First-principles data

clean Ru(0001) surface, reaction AlHMe2 → AlHMe* + Me* (AlHMe2 = hydridodimethylaluminium), surface cell area 1.01 nm²
functional: rev-vdW-DF2//r²SCAN+rVV10
remark: not checked against measurements; other bonds change too
annealed-surface reaction energy, separated reactants to adsorbed products: -3.33 eV

model Ru native oxide: disordered RuO₂ overlayer on Ru(0001), 3.8 OH per nm², reaction MoCl5 → MoCl4* + Cl* at a full inhibitor layer of aniline (bound by aniline + OH* → C6H6N* + H2O; 3.8 per nm²), surface cell area 1.57 nm²
functional: optB88-vdW//r²SCAN+rVV10
remark: not checked against measurements; its electronic state is in doubt; one patch of a glass that a learned potential made
E(adsorbed products) − E(separated reactants): -0.88 eV

Ge(100)-(2×1), with one H on each dimer atom, reaction Ge-H* + HfCl4 → Ge-Cl* + HfHCl3, 1.28 nm² cell
functional: optB88-vdW//r²SCAN+rVV10
remark: not checked against measurements
E(adsorbed products) − E(separated reactants): 0.40 eV
ΔE_rxn (separated reactants → separated products): 1.19 eV
gaseous product desorption energy: 0.80 eV

(2×1) oxygen-covered Mo(110) surface (½ ML in threefold sites), reaction Hf(NEtMe)4 → C12H31HfN4* + H* (by C-H scission, on the surface's metal atoms; Hf(NEtMe)4 = tetrakis(ethylmethylamido)hafnium), surface cell area 1.12 nm²
functional: rev-vdW-DF2//r²SCAN+rVV10
remark: not checked against measurements; other bonds change too
E(adsorbed products) − E(separated reactants): -2.33 eV

amorphous SiO₂ surface bearing 4.1 OH groups per nm², reaction O-[C3H9Si]* + LaCp3 → O-La(C5H5)2* + [C3H9Si]C5H5 (LaCp3 = tris(cyclopentadienyl)lanthanum) at a full inhibitor layer of (dimethylamino)trimethylsilane (bound by SiMe3(NMe2) + H* → SiC3H9* + C2H7N; 2.8 per nm²), surface cell area 1.45 nm²
functional: HSE06-D3(BJ)//r²SCAN+rVV10
remark: not checked against measurements; one patch of a glass that a learned potential made; the slab has a lower form
E(adsorbed products) − E(separated reactants): 0.74 eV
ΔE_rxn (separated reactants → separated products): 0.54 eV

a-Si₃N₄ slab terminated by NH₂ (4.3 nm⁻²) and NH (4.3 nm⁻²), reaction N-H* + Ru(EtCp)2 → N-Ru(EtCp)* + EtCpH (Ru(EtCp)2 = bis(ethylcyclopentadienyl)ruthenium) at a full inhibitor layer of (3-aminopropyl)triethoxysilane (bound by APTES → SiC9H22NO3* + H*; 1.7 per nm²), less one molecule per cell,, surface cell area 1.16 nm²
functional: rev-vdW-DF2//r²SCAN+rVV10
remark: not checked against measurements; its edge-sharing tetrahedra may be unusually reactive; one patch of a glass that a learned potential made; the slab has a lower form
E(adsorbed products) − E(separated reactants): 1.10 eV

clean (100) surface of Si₀.₅Ge₀.₅ with p(2×2) ordering of buckled dimers, reaction Si3H8 → Si2H5* + SiH3*, surface cell area 1.22 nm²
functional: HSE06-D3(BJ)//r²SCAN+rVV10
remark: not checked against measurements; one random arrangement of the alloy
E(adsorbed products) − E(separated reactants): -2.73 eV

dimerized Si(100)-(2×1) surface saturated with one Cl atom per dimer atom, reaction Cl* + MoOCl4 → MoOCl5* (bound by one of its O in the place of that Cl), surface cell area 1.18 nm²
functional: HSE06-D3(BJ)//r²SCAN+rVV10
remark: not checked against measurements
E(adsorbed products) − E(separated reactants): 0.09 eV

clean Cu(100) surface, reaction RuO4 → RuO3* + O*, surface cell area 1.01 nm²
functional: RPBE//r²SCAN+rVV10
remark: not checked against measurements; the path was followed in a higher electronic state
annealed-surface reaction energy, separated reactants to adsorbed products: -1.79 eV

bare Rh(111), reaction MoO2Cl2 → MoO2Cl* + Cl* at a full inhibitor layer of butanethiol (bound by BuSH → C4H9S* + ½ H2; 7.0 per nm²), 0.99 nm² cell
functional: rev-vdW-DF2//r²SCAN+rVV10
remark: not checked against measurements; a product has no bond to the surface, and might desorb; includes a rearrangement of the surface; its electronic state is in doubt; r2SCAN+rVV10's magnetism here may be an artefact; the inhibitors move aside, over an unknown barrier
E(adsorbed products) − E(separated reactants): 0.07 eV

a-Al₂O₃ with 7.2 F/nm², reaction RuCp2 → Ru(C5H5)* + C5H5* (RuCp2 = bis(cyclopentadienyl)ruthenium), surface cell area 1.11 nm²
functional: optB88-vdW//r²SCAN+rVV10
remark: not checked against measurements; a structure isn't fully relaxed; one patch of a glass that a learned potential made; the slab has a lower form
E(adsorbed products) − E(separated reactants): 1.62 eV

amorphous MoO₃ with 4.1 OH/nm² (model of the native oxide on Mo), reaction O-H* + Hf(MeCp)2Me2 → O-Hf(MeCp)2Me* + CH4 (Hf(MeCp)2Me2 = dimethylbis(methylcyclopentadienyl)hafnium), surface cell area 1.46 nm²
functional: r²SCAN+rVV10
remark: not checked against measurements; one patch of a glass that a learned potential made
ΔE_rxn (separated reactants → separated products): -2.94 eV